Computed values

formula	space group	case	theory	result
Hf3Ta2N5	C2/m	+3.6% biaxial strain in the (001) plane	r²SCAN	first-shell Ta bond distance (max.) 2.398 angstrom; ε_zz (z normal to the (001) plane) -2.181 %
TaTiSi₃C₅	Cm	+2% strain applied along the [001] axis	r²SCAN	first-shell Ta bond distance (max.) 2.095 angstrom; average Poisson strain -0.419 %
Ta₂O₅	C2/m	-2.4% strain applied along the [100] axis	r²SCAN	first-shell Ta bond distance (max.) 2.098 angstrom; average Poisson strain -0.098 %
TaTi₃C₂Ge₂	Pmm2	-	r²SCAN	first-shell Ta bond distance (max.) 2.232 angstrom